## nickel monosilicide in Pnma, randomly distributed Cu_Ni substitutional defects, c = 12.0/100 per lattice site, or 24% relative to Ni sites only
PBEsol results
remark: a cell changed shape, which a film might not allow
minimum interatomic distance r_min for Cu-Cu pairs: 2.59 Å
minimum Cu–Ni nearest-neighbor distance: 2.59 Å
minimum Cu–Si nearest-neighbor distance: 2.29 Å
minimum interatomic distance r_min for Ni-Ni pairs: 2.60 Å
minimum Ni–Si nearest-neighbor distance: 2.22 Å
minimum interatomic distance r_min for Si-Si pairs: 2.57 Å